At the optB88-vdW level, Nb2Mo3N5 in P-6m2, no. 187 (remark: doubtful: it includes the strain energy of another functional's geometry) shows a ΔH_f of -0.8 eV atom⁻¹.
At the GGA-PBEsol level, Ag2HgSnS2TeSe in P1 shows a ΔH_f of -0.2 eV atom⁻¹.
According to HSE, SnVS3Se in P3m1 (remark: doubtful: it includes the strain energy of another functional's geometry) has a ΔH_f of -0.6 eV atom⁻¹.
According to r²SCAN, ZrAuAl in F-43m has a ΔH_f of -0.7 eV atom⁻¹.